Compound  Symmetry  System  Functional  Remark  ²⁹Si isotropic hyperfine coupling constant [MHz]  ²⁹Si anisotropic hyperfine parameter b (with A∥ = a + 2b) [MHz]
c-silicon  -  Mn(Si), charge 0, spin 3/2, about C3v symmetry, nucleus: Si with 4 Si at 2.35 to 2.37 Å, 3.84 Å from the atom with the most spin, mean of 6 alike  r²SCAN on HSE06 geometries  may be spin-contaminated; the isotropic part lacks core polarization  -3.44  0.28
3C-SiC  F-43m  vacancy of C next to a vacancy of Si, 3C polytype, charge +1, spin 3/2, about C3v symmetry, nucleus: Si with 4 C at 1.84 to 1.89 Å, 1.84 Å from the atom with the most spin, mean of 6 alike  DD-PBE0 on HSE06 geometries  a state with opposed spins is lower; not HSE06's ground state; the isotropic part lacks core polarization  9.96  0.19